First-principles data

We ran r2SCAN with HSE06 band edges on F replacing S in sulvanite-type copper tantalum sulfide and found that its PL band width W(300 K) for hole capture by the 0 state is 0.39 eV.
We ran HSE on a substitutional N atom in germanium (Ge) (remark: shallow levels aren't counted) and found that its q_max (most positive stable charge) is 1 e and its lowest stable charge state q_min is -1 e.
When a defect pair of interstitial H and S replacing O in alpha-quartz silica is calculated with HSE, the metastable (+/0) thermodynamic transition level above the valence band edge is 5.83 eV, the metastable (+/0) thermodynamic transition level below the conduction band edge is 1.95 eV, the metastable (0/-) thermodynamic transition level above the valence band edge is 4.22 eV and the metastable (0/-) thermodynamic transition level below the conduction band edge is 3.56 eV.
When a (100) slab of orthorhombic LiNdTi₂O₆ in Pmc2₁, no. 26 (terminated by a half layer of LiO, with O beneath, from the bulk band edges) is calculated with HSE (remark: 4f levels left out), the EA is 3.59 eV.
We ran HSE on interstitial Br diffusion in zinc-blende boron arsenide (-1 charge state) and found that its migration barrier for 3D diffusion is 1.11 eV.
When C replacing O in orthorhombic BaSi₆ON₈ in Imm2, no. 44 is calculated with r2SCAN with HSE06 band edges, the (2+/+) thermodynamic transition level above the valence band edge is 1.18 eV, the (2+/+) thermodynamic transition level below the conduction band edge is 4.44 eV, the (+/0) thermodynamic transition level above the valence band edge is 2.36 eV, the (+/0) thermodynamic transition level below the conduction band edge is 3.26 eV, the (0/-) thermodynamic transition level above the valence band edge is 2.71 eV and the (0/-) thermodynamic transition level below the conduction band edge is 2.92 eV.
When a (213̄4) slab of rhombohedral Bi₃ScS₆ in R3̄, no. 148 (Bi₂S₃-terminated, with S beneath, from the bulk band edges) is calculated with r2SCAN+rVV10, the IP is 5.68 eV.
When the (010) surface of TaON in C2/m (ending in TaON over TaON, from the bulk band edges) is calculated with r²SCAN, the IP is 6.67 eV.
We ran r²SCAN on a defect pair of interstitial Li and Ag replacing Zn in zinc oxide (ZnO) and found that its (+/0) thermodynamic transition level above the valence band edge is 0.02 eV.
We ran r²SCAN on a (111) slab of B20 cobalt monosilicide (Si-terminated, with 3 Co beneath) and found that its work function φ is 5.07 eV. In experiments on CoSi (P213), the work function is 4.87 eV (polycrystal).
When a (110) slab of cubic MoGa₄ in Im3̄m, no. 229 (terminated by 2 Ga, with MoGa₂ beneath and, on the other side, MoGa₂-terminated, with 2 Ga beneath) is calculated with r²SCAN, the average surface energy is 1.50 J m⁻² and the tensile surface stress averaged over both faces and all in-plane directions is -0.1 N/m.
We ran r2SCAN with HSE06 band edges on N replacing S in orthorhombic Cd₂ZnS₃ in Imm2, no. 44 (Wyckoff site 2b, x = 0, y = 0.5, z = 0.72, growth conditions minimizing the defect formation energy) and found that its formation energy E_f of the defect with charge +3 for a Fermi level at the top of the valence band is 3.21 eV, its formation energy E_f of the defect with charge +2 for a Fermi level at the top of the valence band is 2.88 eV, its formation energy E_f of the defect with charge 0 for a Fermi level at the top of the valence band is 3.44 eV and its formation energy E_f of the defect with charge -1 for a Fermi level at the top of the valence band is 3.90 eV.
We ran HSE on a (011) slab of monoclinic K(H₂SO₄)(HSO₄) in P2₁/c, no. 14 (terminated by 2 O, with H beneath, from the bulk band edges) and found that its IP is 8.82 eV.
When a Te-on-W antisite defect in monoclinic Bi₂WO₄(TeO₃)₂ in C2/c, no. 15 is calculated with r2SCAN+rVV10 with HSE06 band edges, the unpaired-spin count for q = +1 is 1, the unpaired-spin count for q = 0 is 0.00 and the unpaired-spin count for q = -2 is 0.00.
When a (011̄2) slab of rhombohedral AgRuF₆ in R3̄, no. 148 (F-terminated, with 2 F beneath) is calculated with r²SCAN, the direction-averaged surface stress (tensile positive) is 0.2 N/m.
We ran r2SCAN with HSE06 band edges on a Ga vacancy in orthorhombic Sr₂ScGaS₅ in Cmc2₁, no. 36 (at the chemical potential limit most favorable to the defect) and found that its formation energy E_f of the defect with charge -3 for a Fermi level at the top of the valence band is 6.52 eV.
We ran r²SCAN on a (111) slab of bismuth ruthenate pyrochlore (terminated by 3 O, with O beneath) and found that its work function φ is 5.68 eV.
When an O vacancy in double perovskite Ba₂ZnMoO₆ is calculated with r2SCAN with HSE06 band edges (remark: further charges may be stable), the PL band width W(300 K) for hole capture by the +1 state is 0.61 eV.
We ran r²SCAN on a (110) slab of α-LiNbWO₆ (O-terminated, with 2 O beneath, from the bulk band edges) and found that its EA is 4.83 eV.
We ran HSE on a vacancy of F next to interstitial H in CaF2 in Fm-3m (remark: shallow levels aren't counted) and found that its q_max (most positive stable charge) is 2 e.
We ran r2SCAN+U on NiTi2O5 in Cmcm and found that its magnetization M is 0.00 μ_B/atom.
When a (112) slab of tetragonal TlPrMo₂O₈ in P4/nnc, no. 126 (O-terminated, with O beneath) is calculated with r²SCAN (remark: 4f levels left out), the ESS − EV (filled surface states) is 0.16 eV and the direction-averaged surface stress (tensile positive) is 0.7 N/m.
When Si on N's site in beta-Si3N4 in P63/m (site 2c at 1/3 2/3 0.25) is calculated with HSE (remark: further charges may be stable), the PL band width W(300 K) for hole capture by the -1 state is 0.63 eV.
We ran HSE on the (103) surface of Ag2CdSnS4 in I-42m (ending in S over Sn, from the bulk band edges) and found that its EA is 4.94 eV.